Computed values

Task: estimate the transition-state theory on ωB97M-V//r²SCAN+rVV10 result for TaCl5 adsorbed on a full inhibitor layer of (dimethylamino)trimethylsilane (bound by SiMe3(NMe2) + H* → SiC3H9* + C2H7N; 0.7 per nm²) on methylated amorphous SiO₂ with 2.8 Si-CH₃/nm² and 1.4 OH/nm² (model of SiOCH) (1.45 nm² cell, gas at 10 Pa) (remark: not checked against measurements; one patch of a glass that a learned potential made; the slab may have a lower form; with estimated vibrations).
Answer: log10 of the equilibrium fractional coverage by the intact molecule, ignoring reactions (400 °C) -9.3